Computed values

[HSE06] SnGeSi10 [Pmm2], Co substituting for Si (site 7 of 10), 1 in 20: computed gap between filled and empty levels = 0.000 eV
[AM05] Sn₄S₆SeTe [Cm], Sb atom occupying a Sn lattice site (SbSn) (next to 5 S and 1 Te), 1/8 substitution: computed gap between filled and empty levels = 0.000 eV
[HSE06] chalcopyrite silver aluminum ditelluride, Ru atom occupying an Ag lattice site (RuAg), 25% Ru-doped: computed gap between filled and empty levels = 0.000 eV
[LDA] CoCNO₂H₅Cl₂ [C2/c]: computed gap between filled and empty levels = 0.000 eV